rhombohedral NaLiNb$_{2}$O$_{6}$ in R3, P = 4 GPa by HSE06@PBE -> calculated E$_{g}$^dir 5.168 eV
Ni4GeSi3 in Pm by PET-OMat-S (machine-learned potential) (remark: without LO-TO splitting) -> highest optical phonon frequency at Γ 391 cm-1